DFT results

A neutral N vacancy (3-fold site) in LiGe2N3 [Cmc21] (36-atom cell) was studied in DFT (PBEsol), where its net spin moment of the cell equals 1 μB and its largest spin moment on one atom equals 0.111 μB. Within DFT-LDA, a neutral Si vacancy (site 1 of 5) in SnSi13 [R3] (42-atom cell) (remark: doubtful) is found to have a net spin moment of the cell of 0.251 μB and a largest spin moment on one atom of 0.040 μB. A Ge_Sn center in LiNbO3-type manganese metastannate (1 in every 8 substituted) was studied in HSE06 hybrid DFT, where its net spin moment of the cell equals 0.000 μB and its largest spin moment on one atom equals 4.142 μB. Within MS2, a S_Br center in LaSeBr [No. 62] (with 25% sulfur) is found to have a net spin moment of the cell of 1.001 μB and a largest spin moment on one atom of 0.338 μB. A Va_Si (q = 0) center (site 4 of 4) in ordered Si0.5Ge0.5 [No. 1] (supercell of 32 atoms) was studied in DFT (PBE) (remark: doubtful), where its net spin moment of the cell equals 0.235 μB and its largest spin moment on one atom equals 0.025 μB. A Cd_Cu center in delafossite CuYO2 [No. 166] (with 25% cadmium) was studied in DFT (PBE), where its net spin moment of the cell equals 0.997 μB and its largest spin moment on one atom equals 0.155 μB. Within HSE06+D3(BJ), N substituting for O in 2H-AgGaO2 [P63/mmc] (6.25% N) (remark: doubtful) is found to have a net spin moment of the cell of 0.500 μB and a largest spin moment on one atom of 0.147 μB. A F_O center in titanium dioxide [No. 152] (1 in every 18 substituted) was studied in r2SCAN meta-GGA, where its net spin moment of the cell equals 1 μB and its largest spin moment on one atom equals 0.211 μB.